Formula & Symmetry & Functional & net magnetization [μB per atom] \\
\hline
MgNi3C & Pm-3m & HSEsol & 0.17 \\
CsCl-type FeTi & - & optB88-vdW & 0.00 \\
L12-ordered IrMn3 & - & optB88-vdW & 0.35 \\
full-Heusler GaHfPd2 & - & SCAN & 0.00 \\